First-principles data

## Al2AsSb in R3m, -0.5% biaxial strain in the (0001) plane
DFT-PBEsol results
ε⊥ (normal to the (0001) plane): 0.275 %

## trigonal AgNa2I3 in P-3m1, -0.8% (0001) biaxial strain
DFT-PBEsol results
ε⊥ (normal to the (0001) plane): 0.854 %

## rhombohedral Mo6W in R-3, -1% (0001) biaxial strain
DFT-PBEsol results
ε⊥ (normal to the (0001) plane): 1.053 %

## trigonal WTaN2 in P3m1, -1.6% (0001) biaxial strain
DFT-PBE results
ε⊥ (normal to the (0001) plane): 1.364 %